First-principles data

According to LDA, a MoSi2-type PdTi$_{2}$(1 1 0) slab (8.8 Å film) (remark: doubtful: it includes the strain energy of another functional's geometry) has a specific surface energy of 2.4 J/m2.
At the PET-OMat-S (machine-learned potential) level, Hg$_{In}$ (site 2 of 2) in GaIn$_{2}$Sb$_{3}$ [P3m1] (1 in 8) shows an energy of substitution of 0.6 eV.
According to LDA, a CoTi(1 1 0) slab [Pm$\bar{3}$m] (10.4 Å film) (remark: doubtful: it includes the strain energy of another functional's geometry) has a specific surface energy of 2.2 J/m2.
According to PBE, Se substituting for Br in Cs2ClBr [R-3m] (1 in 7) has a unit-cell parameter a of 5.103 Å, a unit-cell edge length c of 25.23 Å, an average distance from the dopant site to its 6 nearest neighbors of 3.701 Å and a change in average atomic volume of 0.317 %.
At the r²SCAN+D3(BJ) level, an AlGaN$_{2}$(1 0 0) slab [P$\bar{4}$m2] (7.9 Å film) shows a specific surface energy of 2.5 J/m2.
At the r²SCAN level, Fe substituting for Ni in NiCu3 [Fm-3m] (1 in 8) shows a density of states N(E) averaged over approximately E$_{F}$ ± 0.4 eV of 0.493 states/eV per atom, a spin polarisation of the electronic states near the Fermi level of -7.38 %, a total spin magnetic moment of the cell of 2.238 μ_B and a max. atomic spin moment m$_{s}$ of 3.005 μ_B.
At the PBE level, a silver indium ditelluride(11$\bar{2}$0) slab [R3m] (9.3 Å film) shows an E$_{vac}$ − E$_{CBM}$ of 4.4 eV.
According to HSE06@PBE, a CuPt-ordered AsGa$_{2}$P(11$\bar{2}$0) slab (4.0 Å film) has a computed minimum vertical band gap of 2.608 eV. Experiment gives GaP0.5As0.5 (alloy, F-43m) a smallest direct gap of 2.04 eV (polycrystal, 1e+17 carriers per cm³, 300 K, electroreflectance).